Formula, System, Method, Remark, "q (E_VBM ≤ E_F ≤ E_CBM, Si0.5Ge0.5) [e]"
SiO2 on Si0.5Ge0.5(001) strained to Si, "Si dangling bond (backed by two Si and one Ge, a centre of the Pb family) with added H near the interface, 0.9 Å into the Si0.5Ge0.5 from interface 1", DFT (r2SCAN), one site in one model; shallow levels aren't counted; a lower structure may be missing, 0.00